Relaxed structures from a DFT study of F on O's site next to S on O's site in HfO2 (P21/c)

They can include metastable forms and reference structures, such as a clean host or a free molecule. Learned potentials proposed many of the starting structures, and made any amorphous part.

A periodic cell (FHf48O94S, charge +3), relaxed in HSE06:
144
Lattice="-4.2463 10.3485 -5.2284 4.2463 10.3485 5.2284 11.134 -5.1742 -5.2284" pbc="T T T"
Hf 7.797 7.545 -8.934
O 6.199 6.41 -7.944
O 6.684 3.912 -7.738
O 6.623 9.015 -7.745
O 8.521 1.718 -7.053
O 3.38 6.837 -7.082
O 8.508 6.905 -7.035
Hf 5.114 2.798 -6.771
Hf 5.032 7.918 -6.757
Hf 0.003 7.981 -6.749
Hf 7.344 0.218 -6.318
Hf 2.198 5.373 -6.294
Hf 7.338 5.383 -6.305
Hf 7.183 10.331 -6.329
Hf 2.219 10.562 -6.32
O 9.046 9.539 -6.072
O 9.061 -0.871 -6.033
O 3.913 4.257 -6.015
O 9.056 4.307 -6.025
O -1.189 9.475 -6.024
O 3.934 9.452 -6.005
S 8.34 12.491 -5.869
O 5.783 1.343 -5.356
O 10.891 1.343 -5.352
O 10.988 11.649 -5.362
O 10.905 -3.834 -5.317
O 0.639 6.495 -5.336
O 5.765 6.509 -5.338
O 10.902 6.496 -5.344
O 5.762 11.638 -5.286
O 0.649 11.68 -5.347
O 6.258 3.849 -5.119
O 1.129 9.011 -5.116
O 6.237 9.013 -5.098
O 8.263 11.409 -4.592
O 8.106 0.889 -4.445
O 2.972 6.07 -4.449
O 8.085 6.063 -4.425
O -2.155 11.229 -4.423
O 2.95 11.235 -4.427
Hf 9.782 -0.234 -4.165
Hf 9.776 4.978 -4.152
Hf 9.923 10.079 -4.151
Hf 4.67 4.949 -4.146
Hf -0.429 10.136 -4.145
Hf 4.632 10.144 -4.105
Hf 9.826 15.37 -4.085
Hf 11.973 2.429 -3.801
Hf 6.921 2.379 -3.705
Hf 1.772 7.539 -3.692
Hf 6.886 7.538 -3.681
Hf 12.054 7.523 -3.699
Hf 1.765 12.728 -3.705
Hf 12.058 12.711 -3.694
Hf 6.823 12.832 -3.66
O 8.589 -1.723 -3.422
O 8.677 3.44 -3.398
O 3.481 3.487 -3.386
O -1.635 8.643 -3.422
O 3.461 8.654 -3.372
O 8.582 8.738 -3.434
O -1.639 13.813 -3.416
O 3.479 13.818 -3.387
O 8.593 13.879 -3.42
O 10.467 11.585 -2.761
O 10.619 1.216 -2.713
O 5.355 1.268 -2.73
O 0.202 6.433 -2.72
O 5.327 6.427 -2.728
O 10.43 6.428 -2.724
O 0.195 11.623 -2.728
O 5.312 11.62 -2.701
O 5.313 16.768 -2.729
O 5.82 -1.259 -2.503
O 0.678 3.924 -2.481
O 5.824 3.913 -2.512
O 11.003 3.894 -2.457
O 0.674 9.104 -2.499
O 5.792 9.098 -2.499
O 10.945 9.079 -2.523
O 5.8 14.248 -2.486
O 0.676 14.284 -2.511
O 7.677 12.005 -1.917
O 2.539 1.726 -1.815
O 7.696 1.676 -1.83
O 2.513 6.866 -1.801
O 7.651 6.895 -1.834
O 12.736 6.909 -1.805
O 2.513 12.042 -1.801
O 2.511 17.254 -1.824
Hf -0.903 7.978 -1.551
Hf -0.896 13.141 -1.551
Hf -0.893 2.796 -1.526
Hf 4.253 2.817 -1.526
Hf 9.366 2.797 -1.496
Hf 4.223 7.964 -1.517
Hf 9.334 8.025 -1.539
Hf 4.223 13.118 -1.502
Hf 1.384 0.27 -1.073
Hf 1.33 5.38 -1.074
Hf 6.455 5.383 -1.11
Hf 11.483 5.474 -1.1
Hf 1.332 10.56 -1.089
Hf 6.456 10.567 -1.087
Hf 1.413 15.703 -1.098
F 13.458 4.568 -0.946
O 3.045 4.304 -0.771
O 8.162 4.28 -0.808
O 8.159 9.476 -0.787
O 3.08 14.635 -0.785
O 3.003 9.404 -0.713
O 4.891 6.498 -0.117
O 9.99 6.551 -0.129
O 4.859 11.643 -0.084
O 0.236 3.849 0.125
O 5.373 3.847 0.105
O 10.423 3.924 0.136
O 0.225 9.016 0.106
O 5.361 9.016 0.107
O 10.489 9.04 0.096
O 0.247 14.165 0.096
O 5.373 14.17 0.123
O 0.215 19.375 0.097
O 12.323 6.034 0.757
O 7.207 6.061 0.763
O 2.062 11.168 0.836
O 7.222 11.264 0.771
O 2.097 16.373 0.814
O 2.06 6.07 0.89
Hf 3.795 4.963 1.076
Hf 8.874 4.968 1.105
Hf 3.791 10.124 1.101
Hf 8.933 10.16 1.083
Hf 3.813 15.303 1.111
Hf 11.119 7.55 1.51
Hf 6.089 7.563 1.471
Hf 6.025 12.724 1.538
O 7.77 8.644 1.804
O 2.624 13.784 1.806
O 2.587 8.537 2.013
O 4.484 6.459 2.492
O 4.445 11.609 2.522
O 5.027 9.148 2.691
Hf 3.705 7.951 3.668

A periodic cell (FHf48O94S, charge +1), relaxed in HSE06:
144
Lattice="-4.2463 10.3485 -5.2284 4.2463 10.3485 5.2284 11.134 -5.1742 -5.2284" pbc="T T T"
Hf 7.79 7.56 -8.915
O 6.199 6.414 -7.943
O 6.696 3.928 -7.741
O 6.645 9.036 -7.71
O 3.375 6.861 -7.067
O 8.517 1.72 -7.045
O 8.507 6.906 -7.016
Hf 5.112 2.801 -6.771
Hf -0.002 7.974 -6.755
Hf 5.053 7.936 -6.748
Hf 7.339 0.215 -6.319
Hf 2.199 5.365 -6.323
Hf 7.339 5.378 -6.301
Hf 2.212 10.562 -6.317
Hf 7.207 10.376 -6.22
O 3.946 4.318 -6.057
O 9.066 -0.857 -6.038
O 9.066 4.306 -6.036
O -1.182 9.488 -6.035
O 3.918 9.459 -6.019
O 9.043 9.515 -6.046
O 5.768 1.336 -5.354
O 10.91 -3.819 -5.314
O 10.895 1.345 -5.34
O 0.64 6.498 -5.346
O 5.758 6.488 -5.341
O 10.89 6.505 -5.336
O 5.686 11.637 -5.315
O 0.637 11.684 -5.344
O 10.967 11.671 -5.341
O 6.245 3.833 -5.125
O 1.119 9.007 -5.114
O 6.184 8.959 -5.086
O 8.073 0.858 -4.428
O 2.955 6.048 -4.438
O 8.046 6.008 -4.402
O -2.163 11.229 -4.413
O 2.922 11.202 -4.408
Hf 4.671 4.957 -4.153
Hf 9.784 4.974 -4.152
O 7.925 10.97 -4.204
Hf 9.79 -0.217 -4.139
Hf -0.439 10.133 -4.138
Hf 4.638 10.139 -4.104
Hf 9.77 10.128 -4.127
Hf 9.837 15.363 -4.092
Hf 6.933 12.694 -3.75
Hf 6.907 2.372 -3.703
Hf 12.025 2.433 -3.723
Hf 1.774 7.538 -3.695
Hf 6.887 7.52 -3.673
Hf 12.028 7.562 -3.707
Hf 1.765 12.721 -3.697
Hf 12.043 12.708 -3.694
O 8.656 8.542 -3.452
O 8.66 13.793 -3.502
O 8.608 -1.738 -3.426
O 8.635 3.427 -3.432
O 3.493 3.468 -3.413
O -1.634 8.636 -3.424
O 3.477 8.623 -3.392
O -1.635 13.812 -3.407
O 3.484 13.801 -3.411
O 10.488 1.219 -2.736
O 5.329 1.256 -2.728
O 0.204 6.433 -2.721
O 5.319 6.414 -2.719
O 10.439 6.466 -2.722
O 0.193 11.617 -2.719
O 5.318 11.605 -2.717
O 10.445 11.614 -2.744
O 5.319 16.765 -2.739
O 10.885 4.014 -2.554
O 5.818 -1.262 -2.504
O 0.683 3.93 -2.486
O 5.815 3.911 -2.506
O 0.677 9.102 -2.5
O 5.799 9.087 -2.495
O 10.922 9.116 -2.515
O 5.813 14.25 -2.519
O 0.675 14.285 -2.505
O 2.528 1.741 -1.811
O 7.652 1.703 -1.813
O 2.508 6.883 -1.789
O 7.625 6.9 -1.786
O 12.728 6.932 -1.798
O 2.513 12.067 -1.805
O 7.619 12.128 -1.802
O 2.504 17.259 -1.811
Hf -0.899 2.81 -1.525
Hf 4.249 2.815 -1.527
Hf 9.382 2.778 -1.538
Hf -0.89 7.977 -1.534
Hf 4.234 7.97 -1.515
Hf 9.344 7.997 -1.541
Hf 4.253 13.131 -1.536
Hf -0.894 13.155 -1.523
S 12.521 2.183 -1.214
Hf 1.377 0.269 -1.078
Hf 1.324 5.393 -1.065
Hf 6.466 5.368 -1.088
Hf 11.493 5.457 -1.12
Hf 1.336 10.57 -1.083
Hf 6.468 10.579 -1.108
Hf 1.384 15.703 -1.07
F 13.514 4.628 -0.971
O 3.048 4.31 -0.776
O 8.182 4.28 -0.814
O 3.05 9.475 -0.788
O 8.193 9.516 -0.837
O 3.081 14.641 -0.795
O 4.896 6.498 -0.105
O 10.008 6.516 -0.131
O 4.889 11.676 -0.107
O 5.366 3.842 0.112
O 0.239 3.857 0.133
O 10.478 3.869 0.097
O 0.25 9.022 0.109
O 5.379 9.016 0.097
O 10.492 9.017 0.103
O 0.231 14.185 0.1
O 5.383 14.183 0.113
O 0.223 19.382 0.09
O 7.213 6.027 0.796
O 12.324 6.005 0.772
O 2.069 11.213 0.82
O 7.202 11.22 0.801
O 2.103 16.383 0.817
O 2.065 6.065 0.881
Hf 8.919 4.927 1.091
Hf 3.793 4.963 1.085
Hf 3.808 10.149 1.075
Hf 8.932 10.151 1.076
Hf 3.816 15.305 1.1
Hf 11.135 7.541 1.515
Hf 6.084 7.552 1.479
Hf 6.028 12.724 1.526
O 2.686 8.607 1.847
O 7.783 8.616 1.78
O 2.62 13.804 1.81
O 4.477 6.456 2.503
O 4.445 11.624 2.515
O 5.044 9.159 2.688
Hf 3.664 7.961 3.66

A periodic cell (FHf48O94S, charge -1), relaxed in HSE06:
144
Lattice="-4.2463 10.3485 -5.2284 4.2463 10.3485 5.2284 11.134 -5.1742 -5.2284" pbc="T T T"
Hf 7.767 7.518 -8.856
O 6.09 6.395 -7.983
O 6.677 9.169 -7.771
O 6.64 3.88 -7.715
S 9.142 5.941 -7.327
O 8.559 1.627 -7.11
O 3.412 6.89 -7.04
Hf 5.08 2.787 -6.748
Hf -0.022 8.003 -6.736
Hf 5.214 7.969 -6.746
Hf 7.338 0.207 -6.318
Hf 2.226 5.419 -6.318
Hf 7.084 5.426 -6.262
Hf 2.236 10.543 -6.311
Hf 7.343 10.583 -6.322
O 9.045 -0.9 -6.014
O 3.906 4.288 -6.015
O -1.228 9.452 -6.002
O 3.95 9.454 -6.012
O 9.065 9.498 -6.01
F 8.765 3.814 -5.782
O 5.776 1.325 -5.354
O 10.918 1.327 -5.364
O 0.682 11.676 -5.372
O 10.87 -3.866 -5.334
O 0.624 6.522 -5.342
O 10.957 6.546 -5.288
O 5.779 11.691 -5.346
O 10.892 11.693 -5.347
O 5.569 6.505 -5.243
O 6.161 3.837 -5.069
O 1.112 9.041 -5.097
O 6.274 9.067 -5.113
O -2.076 11.423 -4.684
O 8.102 0.916 -4.457
O 3.014 11.25 -4.457
O 2.899 6.032 -4.405
O 8.046 5.953 -4.444
O 8.094 11.243 -4.438
Hf 9.801 -0.215 -4.146
Hf 4.622 4.957 -4.089
Hf 9.799 4.986 -4.077
Hf 4.689 10.113 -4.149
Hf 9.793 10.137 -4.134
Hf -0.517 10.198 -4.115
Hf 9.798 15.279 -4.149
Hf 6.913 7.531 -3.761
Hf 6.906 2.378 -3.693
Hf 12.013 2.379 -3.719
Hf 1.761 7.57 -3.706
Hf 12.046 7.556 -3.692
Hf 1.849 12.731 -3.73
Hf 6.891 12.723 -3.708
Hf 12.015 12.709 -3.711
O -1.621 8.558 -3.455
O 8.612 -1.683 -3.402
O 3.449 3.471 -3.384
O 3.479 8.64 -3.402
O 8.629 8.613 -3.439
O 8.592 13.807 -3.41
O 3.523 13.855 -3.382
O 8.588 3.52 -3.329
O -1.684 13.838 -3.313
O 5.347 1.255 -2.751
O 0.424 11.633 -2.777
O 10.447 1.299 -2.748
O 0.195 6.427 -2.722
O 5.326 6.422 -2.695
O 10.448 6.418 -2.72
O 5.336 11.601 -2.733
O 10.448 11.589 -2.724
O 5.328 16.796 -2.724
O 5.797 -1.255 -2.491
O 0.681 3.91 -2.497
O 5.781 3.904 -2.464
O 10.934 3.932 -2.506
O 0.686 9.071 -2.48
O 5.811 9.071 -2.517
O 10.927 9.073 -2.49
O 0.692 14.283 -2.491
O 5.835 14.282 -2.502
O 2.563 1.639 -1.935
O 7.662 6.852 -1.856
O 7.658 1.694 -1.827
O 12.772 1.717 -1.845
O 2.521 6.86 -1.815
O 12.774 6.878 -1.818
O 7.64 12.034 -1.838
O 2.599 12.056 -1.801
O 2.522 17.234 -1.831
Hf -0.863 7.907 -1.596
Hf -0.884 2.798 -1.507
Hf 4.227 2.769 -1.522
Hf 9.353 2.81 -1.513
Hf 4.235 7.958 -1.536
Hf 9.348 7.969 -1.526
Hf -0.846 13.216 -1.503
Hf 4.265 13.165 -1.52
Hf 1.33 0.239 -1.117
Hf 1.348 5.359 -1.077
Hf 6.456 5.39 -1.08
Hf 11.593 5.395 -1.074
Hf 6.455 10.549 -1.106
Hf 1.355 10.591 -1.106
Hf 1.346 15.754 -1.085
O 3.03 4.239 -0.751
O 8.156 4.28 -0.758
O 13.29 4.277 -0.804
O 3.033 9.449 -0.794
O 8.17 9.451 -0.807
O 3.051 14.646 -0.793
O 4.877 6.493 -0.099
O 10.014 6.512 -0.118
O 4.899 11.665 -0.119
O 0.235 3.829 0.115
O 5.36 3.851 0.137
O 10.49 3.855 0.109
O 0.104 9.045 0.076
O 5.366 9.008 0.095
O 10.488 9.021 0.126
O 0.257 14.223 0.134
O 5.357 14.193 0.11
O 0.251 19.373 0.108
O 7.227 11.242 0.742
O 12.319 6.043 0.793
O 2.078 6.051 0.8
O 7.22 6.082 0.784
O 2.099 11.228 0.797
O 2.075 16.39 0.779
Hf 3.787 4.943 1.109
Hf 8.938 4.985 1.093
Hf 3.792 10.127 1.073
Hf 8.922 10.135 1.082
Hf 3.793 15.303 1.078
Hf 6.019 7.549 1.525
Hf 6.019 12.704 1.505
Hf 11.173 7.555 1.552
O 2.582 8.65 1.803
O 7.717 8.67 1.829
O 2.618 13.817 1.825
O 4.443 6.435 2.5
O 4.441 11.607 2.494
O 4.906 9.083 2.7
Hf 3.352 7.977 3.687

A periodic cell (FHf48O94S, charge +3), relaxed in DD-r2SCAN (22% exact exchange):
144
Lattice="-4.2408 10.328 -5.2028 4.2408 10.328 5.2028 11.0645 -5.164 -5.2028" pbc="T T T"
Hf 7.731 7.532 -8.892
O 6.14 6.396 -7.901
O 6.636 3.906 -7.705
O 6.574 9 -7.715
O 8.443 1.735 -7
O 3.33 6.841 -7.031
O 8.431 6.911 -6.984
Hf 5.072 2.79 -6.738
Hf 4.991 7.899 -6.724
Hf -0.016 7.962 -6.715
Hf 7.287 0.214 -6.289
Hf 2.166 5.359 -6.263
Hf 7.283 5.37 -6.275
Hf 7.131 10.311 -6.304
Hf 2.188 10.538 -6.29
O 8.994 9.533 -6.059
O 9.013 -0.85 -6.023
O 3.886 4.264 -5.998
O 9.009 4.318 -6.013
O -1.185 9.478 -6.014
O 3.912 9.453 -5.995
S 8.282 12.465 -5.847
O 10.829 -3.825 -5.289
O 5.732 1.341 -5.326
O 10.815 1.341 -5.32
O 0.613 6.485 -5.305
O 5.714 6.497 -5.308
O 10.826 6.487 -5.313
O 5.714 11.616 -5.257
O 10.917 11.63 -5.333
O 0.624 11.659 -5.316
O 6.218 3.84 -5.099
O 1.115 8.992 -5.096
O 6.197 8.992 -5.078
O 8.206 11.386 -4.573
O 8.037 0.866 -4.407
O 2.93 6.039 -4.409
O 8.02 6.033 -4.386
O -2.174 11.183 -4.382
O 2.907 11.191 -4.387
Hf 9.723 -0.23 -4.145
Hf 4.636 4.941 -4.125
Hf 9.719 4.97 -4.13
Hf -0.438 10.119 -4.124
Hf 4.599 10.126 -4.086
Hf 9.865 10.064 -4.134
Hf 9.766 15.34 -4.065
Hf 11.902 2.425 -3.782
Hf 6.874 2.377 -3.688
Hf 1.749 7.527 -3.675
Hf 6.839 7.526 -3.663
Hf 11.983 7.511 -3.683
Hf 1.744 12.706 -3.688
Hf 11.988 12.689 -3.677
Hf 6.777 12.808 -3.643
O 8.55 -1.739 -3.423
O 8.639 3.413 -3.4
O 3.466 3.461 -3.385
O -1.621 8.603 -3.425
O 3.449 8.614 -3.376
O 8.537 8.711 -3.43
O -1.627 13.765 -3.418
O 3.467 13.768 -3.39
O 8.549 13.84 -3.411
O 10.545 1.216 -2.696
O 5.313 1.264 -2.712
O 0.186 6.417 -2.701
O 5.287 6.413 -2.711
O 10.364 6.415 -2.706
O 0.18 11.596 -2.711
O 5.273 11.595 -2.685
O 10.4 11.562 -2.744
O 5.272 16.733 -2.71
O 5.791 -1.255 -2.496
O 0.672 3.917 -2.474
O 5.794 3.908 -2.505
O 0.67 9.087 -2.492
O 5.762 9.083 -2.491
O 10.89 9.063 -2.517
O 5.768 14.223 -2.476
O 0.672 14.257 -2.503
O 10.948 3.889 -2.45
O 7.626 11.991 -1.897
O 2.504 1.745 -1.786
O 7.637 1.694 -1.804
O 2.48 6.873 -1.775
O 7.595 6.901 -1.807
O 12.659 6.909 -1.783
O 2.48 12.04 -1.774
O 2.476 17.245 -1.794
Hf -0.893 2.787 -1.519
Hf 4.229 2.808 -1.518
Hf 9.317 2.787 -1.49
Hf 4.199 7.944 -1.511
Hf -0.902 7.959 -1.542
Hf 9.287 8.005 -1.531
Hf -0.895 13.111 -1.543
Hf 4.198 13.09 -1.493
Hf 1.373 0.266 -1.069
Hf 1.318 5.366 -1.07
Hf 6.419 5.369 -1.105
Hf 11.425 5.458 -1.093
Hf 1.319 10.537 -1.085
Hf 6.419 10.542 -1.081
Hf 1.401 15.67 -1.095
F 13.4 4.565 -0.953
O 3.041 4.315 -0.783
O 8.134 4.293 -0.824
O 8.129 9.473 -0.797
O 3.081 14.632 -0.804
O 2.999 9.406 -0.729
O 4.86 6.488 -0.114
O 9.935 6.536 -0.123
O 4.83 11.623 -0.081
O 0.241 3.839 0.119
O 5.352 3.838 0.1
O 10.376 3.914 0.133
O 0.229 8.996 0.099
O 5.339 8.996 0.101
O 10.445 9.018 0.09
O 0.252 14.138 0.089
O 5.352 14.14 0.12
O 0.22 19.337 0.092
O 7.156 6.025 0.78
O 12.256 6.007 0.764
O 2.038 11.127 0.848
O 7.176 11.222 0.785
O 2.072 16.317 0.829
O 2.041 6.042 0.902
Hf 3.782 4.957 1.071
Hf 8.836 4.962 1.1
Hf 3.774 10.108 1.096
Hf 8.894 10.142 1.078
Hf 3.798 15.276 1.106
Hf 11.068 7.538 1.502
Hf 6.063 7.551 1.461
Hf 5.997 12.703 1.53
O 7.753 8.605 1.777
O 2.631 13.735 1.777
O 2.588 8.515 1.992
O 4.466 6.442 2.481
O 4.424 11.583 2.513
O 5.016 9.133 2.672
Hf 3.7 7.937 3.65

A periodic cell (FHf48O94S, charge +1), relaxed in DD-r2SCAN (22% exact exchange):
144
Lattice="-4.2408 10.328 -5.2028 4.2408 10.328 5.2028 11.0645 -5.164 -5.2028" pbc="T T T"
Hf 7.724 7.55 -8.872
O 6.141 6.402 -7.9
O 6.648 3.924 -7.708
O 6.596 9.024 -7.678
O 8.441 1.739 -6.993
O 3.324 6.869 -7.017
O 8.431 6.915 -6.964
Hf 5.069 2.795 -6.736
Hf 5.012 7.92 -6.715
Hf -0.02 7.957 -6.722
Hf 7.283 0.214 -6.29
Hf 2.17 5.353 -6.294
Hf 7.284 5.367 -6.271
Hf 2.181 10.54 -6.287
Hf 7.155 10.358 -6.194
O 9.019 -0.834 -6.027
O 3.922 4.331 -6.043
O 9.019 4.321 -6.025
O -1.179 9.492 -6.024
O 3.896 9.463 -6.009
O 8.992 9.519 -6.031
O 10.835 -3.808 -5.285
O 5.72 1.337 -5.323
O 10.821 1.346 -5.308
O 0.616 6.49 -5.316
O 5.709 6.48 -5.311
O 10.815 6.497 -5.306
O 5.638 11.62 -5.286
O 0.612 11.666 -5.313
O 10.893 11.652 -5.31
O 6.206 3.826 -5.105
O 6.144 8.941 -5.068
O 1.105 8.99 -5.095
O 8.006 0.838 -4.388
O 2.914 6.019 -4.399
O 7.979 5.976 -4.361
O -2.18 11.189 -4.374
O 2.881 11.163 -4.369
O 7.862 10.937 -4.166
Hf 9.732 -0.211 -4.119
Hf 4.638 4.953 -4.132
Hf 9.726 4.969 -4.132
Hf -0.447 10.119 -4.118
Hf 4.605 10.124 -4.084
Hf 9.711 10.116 -4.107
Hf 9.779 15.336 -4.072
Hf 6.861 2.373 -3.687
Hf 11.954 2.433 -3.705
Hf 1.753 7.528 -3.679
Hf 6.843 7.513 -3.657
Hf 11.957 7.553 -3.69
Hf 1.744 12.701 -3.68
Hf 6.887 12.676 -3.733
Hf 11.972 12.688 -3.676
O 8.619 8.509 -3.454
O 8.618 13.755 -3.495
O 8.571 -1.752 -3.428
O 3.48 3.443 -3.414
O 8.599 3.401 -3.436
O -1.621 8.601 -3.425
O 3.465 8.588 -3.395
O -1.624 13.769 -3.407
O 3.471 13.756 -3.414
O 10.424 1.218 -2.716
O 5.288 1.253 -2.71
O 0.188 6.42 -2.703
O 5.28 6.402 -2.702
O 10.375 6.451 -2.704
O 0.178 11.594 -2.701
O 5.28 11.583 -2.7
O 10.381 11.592 -2.725
O 5.279 16.732 -2.722
O 5.789 -1.255 -2.498
O 0.679 3.925 -2.48
O 5.785 3.908 -2.5
O 10.831 4.009 -2.546
O 0.673 9.088 -2.493
O 5.769 9.073 -2.489
O 10.869 9.102 -2.508
O 5.784 14.225 -2.513
O 0.671 14.26 -2.497
O 7.595 1.723 -1.787
O 2.496 1.759 -1.785
O 2.477 6.892 -1.765
O 7.568 6.911 -1.759
O 12.651 6.934 -1.775
O 2.482 12.066 -1.779
O 7.564 12.124 -1.778
O 2.471 17.25 -1.785
Hf -0.897 2.803 -1.518
Hf 4.225 2.809 -1.519
Hf 9.33 2.773 -1.53
Hf -0.889 7.961 -1.526
Hf 4.21 7.953 -1.509
Hf 9.296 7.98 -1.533
Hf -0.894 13.13 -1.514
Hf 4.229 13.105 -1.529
S 12.454 2.189 -1.193
Hf 1.366 0.268 -1.075
Hf 1.314 5.382 -1.061
Hf 6.429 5.358 -1.085
Hf 11.436 5.443 -1.114
Hf 1.325 10.549 -1.08
Hf 6.434 10.557 -1.106
Hf 1.372 15.672 -1.066
F 13.458 4.63 -0.982
O 8.167 9.519 -0.853
O 3.043 4.322 -0.789
O 8.152 4.297 -0.831
O 3.046 9.478 -0.802
O 3.079 14.637 -0.812
O 4.865 6.491 -0.102
O 9.955 6.505 -0.127
O 4.86 11.657 -0.104
O 0.245 3.849 0.127
O 5.346 3.836 0.106
O 10.427 3.864 0.093
O 0.255 9.004 0.102
O 5.359 8.999 0.09
O 10.447 8.998 0.097
O 0.236 14.159 0.094
O 5.362 14.155 0.107
O 0.228 19.345 0.086
O 7.164 5.998 0.809
O 12.258 5.979 0.779
O 2.048 11.175 0.831
O 7.157 11.18 0.813
O 2.081 16.333 0.83
O 2.046 6.04 0.89
Hf 8.879 4.924 1.085
Hf 3.78 4.959 1.08
Hf 3.794 10.135 1.069
Hf 8.894 10.136 1.071
Hf 3.802 15.28 1.094
Hf 6.057 7.542 1.469
Hf 11.084 7.532 1.505
Hf 6.002 12.704 1.516
O 2.686 8.579 1.825
O 7.765 8.581 1.753
O 2.626 13.759 1.783
O 4.459 6.442 2.493
O 4.425 11.6 2.506
O 5.031 9.144 2.669
Hf 3.657 7.948 3.643

A periodic cell (FHf48O94S, charge -1), relaxed in DD-r2SCAN (22% exact exchange):
144
Lattice="-4.2408 10.328 -5.2028 4.2408 10.328 5.2028 11.0645 -5.164 -5.2028" pbc="T T T"
Hf 7.699 7.504 -8.81
O 6.03 6.379 -7.937
O 6.59 3.874 -7.677
O 6.626 9.153 -7.732
S 9.077 5.92 -7.28
O 8.485 1.64 -7.062
O 3.362 6.897 -6.987
Hf 5.036 2.78 -6.709
Hf -0.041 7.984 -6.7
Hf 5.168 7.953 -6.709
Hf 7.281 0.206 -6.285
Hf 2.194 5.408 -6.283
Hf 2.204 10.521 -6.277
Hf 7.287 10.56 -6.288
Hf 7.027 5.413 -6.224
O 8.996 -0.877 -5.998
O 3.882 4.303 -6
O -1.228 9.451 -5.987
O 3.924 9.455 -5.996
O 9.015 9.497 -5.993
F 8.695 3.806 -5.744
O 10.794 -3.854 -5.3
O 5.725 1.325 -5.32
O 10.839 1.33 -5.33
O 0.598 6.514 -5.307
O 10.881 6.537 -5.253
O 0.655 11.656 -5.338
O 5.728 11.67 -5.311
O 10.815 11.673 -5.312
O 5.517 6.498 -5.208
O 1.095 9.023 -5.073
O 6.229 9.05 -5.087
O 6.114 3.827 -5.04
O -2.087 11.395 -4.655
O 8.038 0.903 -4.418
O 7.977 5.927 -4.399
O 2.855 6.003 -4.362
O 2.97 11.211 -4.414
O 8.026 11.202 -4.395
Hf 9.742 -0.208 -4.122
Hf 4.585 4.952 -4.062
Hf 9.735 4.98 -4.054
Hf 4.653 10.099 -4.124
Hf 9.734 10.12 -4.111
Hf -0.524 10.184 -4.095
Hf 9.736 15.253 -4.125
Hf 6.859 2.38 -3.67
Hf 11.939 2.38 -3.698
Hf 6.865 7.522 -3.74
Hf 11.973 7.545 -3.671
Hf 1.738 7.56 -3.683
Hf 1.827 12.712 -3.708
Hf 6.843 12.702 -3.687
Hf 11.942 12.689 -3.69
O -1.615 8.533 -3.45
O 8.572 -1.696 -3.399
O 3.435 3.445 -3.383
O 3.464 8.605 -3.398
O 8.59 8.578 -3.435
O 3.512 13.807 -3.379
O 8.553 13.761 -3.408
O 8.545 3.501 -3.315
O -1.678 13.796 -3.304
O 0.413 11.613 -2.758
O 5.305 1.252 -2.73
O 10.38 1.295 -2.725
O 0.179 6.414 -2.7
O 5.285 6.409 -2.672
O 10.381 6.405 -2.698
O 5.294 11.578 -2.711
O 10.38 11.566 -2.703
O 5.287 16.763 -2.702
O 5.766 -1.249 -2.48
O 0.675 3.906 -2.486
O 5.749 3.9 -2.451
O 10.879 3.927 -2.496
O 0.677 9.058 -2.469
O 5.78 9.056 -2.505
O 10.871 9.059 -2.48
O 0.686 14.256 -2.48
O 5.805 14.259 -2.491
O 2.531 1.655 -1.912
O 7.6 1.71 -1.796
O 12.688 1.734 -1.815
O 2.488 6.866 -1.785
O 7.604 6.86 -1.825
O 12.691 6.886 -1.788
O 7.58 12.034 -1.806
O 2.565 12.056 -1.767
O 2.488 17.221 -1.802
Hf -0.869 7.895 -1.583
Hf -0.884 2.791 -1.496
Hf 4.201 2.761 -1.512
Hf 9.303 2.803 -1.499
Hf 4.211 7.94 -1.523
Hf 9.299 7.951 -1.515
Hf 4.242 13.138 -1.508
Hf -0.845 13.183 -1.494
Hf 1.316 0.237 -1.111
Hf 1.333 5.348 -1.069
Hf 6.419 5.377 -1.071
Hf 11.53 5.383 -1.067
Hf 6.418 10.526 -1.098
Hf 1.343 10.569 -1.097
Hf 1.334 15.72 -1.077
O 3.021 4.248 -0.759
O 8.125 4.292 -0.764
O 13.235 4.29 -0.815
O 3.029 9.451 -0.804
O 8.142 9.455 -0.819
O 3.048 14.64 -0.805
O 4.844 6.483 -0.09
O 9.958 6.503 -0.109
O 4.867 11.645 -0.111
O 0.238 3.82 0.116
O 5.337 3.843 0.135
O 10.445 3.846 0.107
O 0.104 9.03 0.073
O 5.345 8.989 0.094
O 10.443 9.003 0.124
O 0.262 14.193 0.131
O 5.337 14.166 0.108
O 0.254 19.336 0.107
O 2.053 6.022 0.817
O 12.246 6.014 0.808
O 7.171 6.051 0.803
O 2.074 11.185 0.816
O 7.179 11.201 0.757
O 2.054 16.342 0.793
Hf 3.769 4.938 1.107
Hf 8.899 4.98 1.093
Hf 3.776 10.111 1.072
Hf 8.883 10.119 1.08
Hf 3.779 15.279 1.076
Hf 5.99 7.538 1.521
Hf 11.12 7.545 1.547
Hf 5.99 12.683 1.499
O 2.588 8.613 1.779
O 7.696 8.634 1.805
O 2.623 13.773 1.801
O 4.42 6.42 2.496
O 4.417 11.583 2.489
O 4.893 9.068 2.686
Hf 3.346 7.959 3.673
